HSE gives the N_O-V_Al complex in corundum (Al2O3) (charge -3, spin 1/2, about C1 symmetry, nucleus: Al with 5 O at 1.85 to 2.00 Å and 1 N at 1.89 Å, 1.89 Å from the atom with the most spin) a ²⁷Al quadrupolar coupling constant of -6.09 MHz, a ηQ of 0.48, a net spin within the atom's Voronoi cell of -0.001 electrons, a s-projected spin magnetization within the atom's PAW sphere of -0.003 electrons, a p-projected spin magnetization within the atom's PAW sphere of -0.005 electrons and a d-projected spin magnetization within the atom's PAW sphere of 0.001 electrons.